compound  symmetry  functional  result
AgInSnSe4  No. 74  r2SCAN+rVV10  stiffness matrix element C44 31.1 GPa; stiffness matrix element C55 27.7 GPa; stiffness matrix element C66 8.2 GPa
C14H13N5O2S  No. 2  HSE06  computed energy gap 2.28 eV
Mn2Co2IrPtGa2  No. 115  r²SCAN  mean Bader charge on manganese atoms 0.80 e; mean Bader charge on cobalt atoms 0.01 e; mean Bader charge on iridium atoms -1.36 e; mean Bader charge on platinum atoms -1.34 e; mean Bader charge on gallium atoms 0.55 e
NbRh4Pt4  I4/mmm  r²SCAN  reflectance dip wavelength 550 nm; reflectivity at the bottom of the spectral dip 65 %
Sr2PtO4  No. 55  r²SCAN  distance between the nearest platinum and oxygen atoms 2.04 Å; distance between the nearest strontium and oxygen atoms 2.43 Å
LiRuF5  No. 15  r²SCAN  ΔHf -2.33 eV atom⁻¹
La2ScSb3  C2/m  r2SCAN+rVV10  principal component of the electric field gradient at the scandium site 0.16 ×10²¹ V/m²; asymmetry parameter of the electric field gradient at Sc 0.42; size of the Sc NMR quadrupolar coupling CQ 0.859 MHz; highest Sc NQR frequency 0.181 MHz
Y4MgCu  No. 216  r²SCAN  d ln M/d ln V 2.08; bulk modulus B 48.4 GPa
TlCu2Br2Cl  No. 63  r2SCAN+rVV10  c-axis hole mass mh,c 2.3 m0; mh* along a 5.6 m0; m*h,b 16 m0
BaZn2SnSi  No. 107  r²SCAN  density of states at the Fermi level 0.18 per eV per atom
V4O3F9  No. 1  r2SCAN+U  effective mass mn* for electrons 14° away from [110] 6.0 m0; effective mass mn* for electrons 17° away from [1−10] 16 m0; electron effective mass along a direction 6° from the reciprocal axis c* 25 m0
Ca4Hf4O11  Pm  r2SCAN shifted to the HSE06 gap  computed optical absorption onset relative to Eg 0.03 eV; lowest photon energy with direct absorption coefficient α_dir ≥ 10 μm⁻¹ 2.38 eV; absorption coefficient at 589 nm from direct transitions 5.7 per μm; theoretical maximum power conversion efficiency of a 0.5 μm thick solar cell from direct absorption 29.6 %